## O-vacancy–2H complex near the interface of an Al2O3 overlayer on Al0.25Ga0.75N(0001), Al2O3/Al0.25Ga0.75N interface #1 (Ga-polar, (0001)), 0.8 Å on the amorphous Al2O3 side
HSE results
remark: one site in one model; a nearby site is lower; a lower state of another sort isn't counted; a lower structure may be missing; not checked against measurements
binding energy (positive if bound) relative to 2 separate atoms of interstitial H 4.8 Å into the amorphous Al2O3 (Fermi level at mid-gap of Al0.25Ga0.75N): -1.49 eV